DFT results

Q: What does r2SCAN give for the neutral point defect V_Ga in Ti₃Co₂Ga₃ (P31m) (supercell of 24 atoms)?
A: The average outward displacement of the defect's nearest neighbors is 0.018 Å and the largest displacement of a host atom is 0.099 Å.

Task: estimate the HSE06 result for the neutral point defect V_Rh in ZrRhAs (P31m) (27-atom supercell, referenced to the pure elements) (remark: doubtful: it includes the strain energy of another functional's geometry).
Answer: E_form 1.8 eV

Task: estimate the LDA result for F substituting for Cl in a sheet of CdClI (1 in 12) (remark: doubtful).
Answer: electron affinity (EA) 3.4 eV

Q: What does HSE06 give for the neutral point defect Oᵢ in SrN₆ (Fddd) (supercell of 56 atoms)?
A: The calculated largest E_g near the Fermi energy is 3.842 eV and the calculated ε(lowest unoccupied) − ε(highest occupied) is 3.842 eV.